DFT results

Calculations on the (0001) surface plane of hexagonal Ni4Cu7Zn in P63, no. 173 with DFT-r2SCAN (remark: on the NiCuZn side of (0001), next to Cu and Ni) yield a r²SCAN co-adsorption energy of adjacent H2 fragments of -0.77 eV. Calculations on the (0001) surface plane of trigonal MgRh2Sn2 in P-3m1, no. 164 with DFT-r2SCAN (remark: on (0001), next to Rh) yield a r²SCAN co-adsorption energy of adjacent H2 fragments of -0.37 eV. Calculations on the (110) surface of InGa7Sb8 in F-43m with DFT-r2SCAN (remark: on the GaSb side of (110), next to Ga and Sb) yield a r²SCAN co-adsorption energy of adjacent H2 fragments of 0.51 eV. Calculations on the (001) surface of Sr4WO7 in P21 with DFT-r2SCAN (remark: on (001), next to O and Sr) yield a r²SCAN co-adsorption energy of adjacent H2 fragments of -0.88 eV. Calculations on the (210) surface plane of orthorhombic ScSi in Pnma, no. 62 with DFT-r2SCAN (remark: on (210), next to Sc and Si) yield a r²SCAN co-adsorption energy of adjacent H2 fragments of -0.30 eV. With DFT-r2SCAN, we obtain for the (110) surface plane of cubic Ni2Cu2Zn3Ge in Pn-3m, no. 224 (remark: on the NiCuZn2 side of (110), next to Cu and Ni) a r²SCAN co-adsorption energy of adjacent H2 fragments of -0.77 eV. With DFT-r2SCAN, we obtain for the (111) surface of NiCuZn2 in P4/mmm (remark: on (111), next to Cu and Ni) a r²SCAN co-adsorption energy of adjacent H2 fragments of -0.76 eV. Calculations on the (001) surface plane of monoclinic NiCu16ZnGe6 in Pm, no. 6 with DFT-r2SCAN (remark: on the NiCu2Ge3 side of (001), next to Cu, Ni and Zn) yield a r²SCAN co-adsorption energy of adjacent H2 fragments of -0.44 eV.